{"compound": "monoclinic InHgAs", "space_group": "C2/m", "system": "+2.4% uniaxial deformation along [001]", "method": "MACE-MPA-0 (machine-learned potential)", "volume [Å³ per atom]": 26}
{"compound": "orthorhombic Cu7Pt5", "space_group": "Cmmm", "method": "GGA-PBEsol", "volume [Å³ per atom]": 13}